Simulation summary

SnY2 (P-62m, No. 189)
functional: r²SCAN
states at the Fermi level: 0.35 per eV per atom

ZrSrO2S (P4mm, No. 99)
functional: r²SCAN
computed least direct gap: 3.85 eV

Zn3Au2NiHf3 (P-62m, No. 189)
functional: r²SCAN
computed band gap: 0.00 eV

CuPtPS2 (Cmc21)
functional: r²SCAN
electron density of states mass: 1.2 m_e
effective density of conduction states at 300 K: 3.5e+19 per cm³
distance to the next conduction band: 0.13 eV
hole mass: 0.50 m_e
hole density of states mass: 0.54 m_e
effective density of valence states at 300 K: 1e+19 per cm³

Pt8YP2 (C2/m, No. 12)
functional: r²SCAN
interband ε2 (0.5 eV): 77
interband ε2 (0.75 eV): 54
interband ε2 (1 eV): 39
interband ε2 (1.25 eV): 30
interband ε2 (1.5 eV): 28
interband ε2 (2 eV): 21

Na4B2O5 (C2/c, No. 15)
functional: r²SCAN
field gradient Vzz (B): 2.61 ×10²¹ V/m²
field gradient's asymmetry (B): 0.53
quadrupole coupling size (B): 2.56 MHz
highest NQR line (B): 1.34 MHz

ZnRh2Mg (P4/mmm, No. 123)
functional: r²SCAN
reflectance (450 nm): 50 %
reflectance (550 nm): 47 %
reflectance (633 nm): 50 %
reflectance (650 nm): 53 %

NiSrBa (C2/m, No. 12)
functional: r2SCAN+rVV10
electrons per atom (filled shells, Ba 5p): 6.0
band centre from the Fermi level (filled shells, Ba 5p): -14.22 eV
electrons per atom (filled shells, Ni 3d): 9.1
band centre from the Fermi level (filled shells, Ni 3d): -1.68 eV

Ce4O4S3 (Pbam, No. 55)
functional: r²SCAN
permittivity at 633 nm (ε1): 10
permittivity at 633 nm (ε2): 1.8

Pa2MgS5 (Pbam, No. 55)
functional: r²SCAN
hole mass (along b): 0.95 m_e
hole mass (along c): 2.5 m_e
hole mass (along a): 3.9 m_e

Au3MgBa3 (C2/m, No. 12)
functional: r²SCAN
resistivity times mean free path along worst axis: 33.2 ×10⁻¹⁶ Ω m²

C10H11NO4S (P-1, No. 2)
functional: r2SCAN+rVV10
field gradient Vzz (N): -2.55 ×10²¹ V/m²
field gradient's asymmetry (N): 0.01
quadrupole coupling size (N): 1.26 MHz
highest NQR line (N): 0.948 MHz
field gradient Vzz (S): -27.7 ×10²¹ V/m²
field gradient's asymmetry (S): 0.54